Calculations on Li4C2PN3 (Amm2) with DFT-PBEsol yield an average P nearest-neighbor distance of 1.651 Å.
With DFT-HSE06, we obtain for GeSi3 (R3m) (+1.5% biaxial strain in the (0001) plane ({111} of the parent cubic lattice)) a calculated largest energy gap near the Fermi level of 1.134 eV and a calculated HOMO-LUMO gap of 1.134 eV.